Calculations on Zn₄SSe₃ (P3m1) (-0.5% biaxial strain in the (0001) plane) with evGW@r²SCAN yield a computed direct gap Eg,dir of 3.094 eV.

Calculations on K3TeH (Pm-3m) with RS-DDH yield a computed direct gap Eg,dir of 4.677 eV.